Calculated properties

tetragonal SrCuMnGe2 (space group I-4m2), +2% [001] uniaxial strain by HSE06 → calculated band gap 0.00 eV
gupeiite (triiron silicide), uniaxially strained by -4.5% along [111], zero transverse strain by HSE06 → calculated band gap 0.00 eV; vs expt.: unstrained Fe3Si (Fm-3m): band gap 0 eV (metallic, no gap)